Formula & Case & Method & Remark & Log10 of the rate constant of crossing the barrier in s⁻¹ (from the adsorbed state, 100 °C) & Log10 of the rate constant of crossing the barrier in s⁻¹ (from the adsorbed state, 200 °C) & Log10 of the rate constant of crossing the barrier in s⁻¹ (from the adsorbed state, 300 °C) & Log10 of the rate constant of crossing the barrier in s⁻¹ (from the adsorbed state, 400 °C) \\
\hline
α-cristobalite SiO$_{2}$(101) surface with 4.9 single silanol groups/nm² & reaction O-Zr(NMe2)2(OH)* + H2O → O-Zr(NMe2)(OH)2* + HNMe2 (co-reactant's ligand exchange; following O-H* + Zr(NMe2)4 → O-Zr(NMe2)3* + HNMe2 and then O-Zr(NMe2)3* + H2O → O-Zr(NMe2)2(OH)* + HNMe2; the grafted Zr is bonded to one O and one OH of the surface), in-plane supercell area of 1.63 nm² & transition-state theory on r²SCAN+rVV10 & this method missed its lab check on barriers; a barrierless path may exist; a lower path may exist & 8.7 & 9.6 & 10.2 & 10.6 \\